Computed values

With TM, we obtain for a thin (101)-oriented layer of Mg₃AuAg₂ (approx. thickness: 9 Å, orientation: {310} (parent cubic basis), substitution: Cu for outermost Ag) a DOS within ~0.2 eV of EF of 0.371 states/eV per atom.
Calculations on a CoPt₂Cu₂(112̄0) slab (R3m, no. 160) (4.0 Å thick film) with DFT (r2SCAN) yield a DOS within ~0.2 eV of EF of 0.591 states/eV per atom, a degree of spin polarisation around EF of -44.14 % and a largest local spin magnetic moment μ_spin of 2.176 μB.
Calculations on a Pt₄Ag(101̄1) slab (R3̄m, no. 166) (7.2 Å thick film) with DFT (r2SCAN) yield a DOS within ~0.2 eV of EF of 1.241 states/eV per atom.
With DFT-LDA, we obtain for a sheet of CoTeS (P3m1) (4 layers) a DOS within ~0.2 eV of EF of 0.582 states/eV per atom.
With DFT (r2SCAN), we obtain for the (010) surface of Nb5Al (Cmmm) (13.6 Å film) a DOS within ~0.2 eV of EF of 0.951 states/eV per atom.
With DFT (r2SCAN), we obtain for a (101) film of RhAu4 (about 10 Å thick ({531} on the underlying cubic axes)) (remark: doubtful) a DOS within ~0.2 eV of EF of 0.734 states/eV per atom.
With DFT (r2SCAN), we obtain for a ScAu₈Ga₂(010) slab (P1̄, no. 2) (9.8 Å thick film) a DOS within ~0.2 eV of EF of 0.316 states/eV per atom.
With SCAN+rVV10, we obtain for MoCu (P4/mmm, no. 123) a DOS within ~0.2 eV of EF of 0.682 states/eV per atom and an average electron speed at the Fermi level of 5.793 10⁵ m/s.
Calculations on BaMg5Pt2 (Immm) with HISS yield a DOS within ~0.2 eV of EF of 0.452 states/eV per atom.
Calculations on the (100) surface of ScZr2Ni2 (P4/mbm) (14.5 Å film) with MS0 yield a DOS within ~0.2 eV of EF of 0.918 states/eV per atom.
With HISS, we obtain for ScAgGe (P6̄m2, no. 187) a DOS within ~0.2 eV of EF of 0.130 states/eV per atom.
Calculations on an atomically thin sheet of Ta₂Te₂Se (C2/m, no. 12) (thickness 1 layer) with HSE06+D3(BJ) yield a DOS within ~0.2 eV of EF of 0.322 states/eV per atom.
Calculations on a PdAu₄Ag₃(100) slab (I4/mmm, no. 139) (10.1 Å thick film) with vdW-DF-cx yield a DOS within ~0.2 eV of EF of 0.254 states/eV per atom.
Calculations on the (10-10) surface of Fe2Si (P-62m) (11.1 Å film) with DFT (PBEsol) yield a DOS within ~0.2 eV of EF of 0.869 states/eV per atom, a degree of spin polarisation around EF of -46.97 % and a largest local spin magnetic moment μ_spin of 2.395 μB.
Calculations on a PtCuAl₄(100) slab (C2/m, no. 12) (13.4 Å thick film) with DFT (PBEsol) yield a DOS within ~0.2 eV of EF of 0.394 states/eV per atom.
With DFT (r2SCAN), we obtain for a Ru₂NiCu(110) slab (P4/mmm, no. 123) (7.2 Å thick film) a DOS within ~0.2 eV of EF of 1.647 states/eV per atom.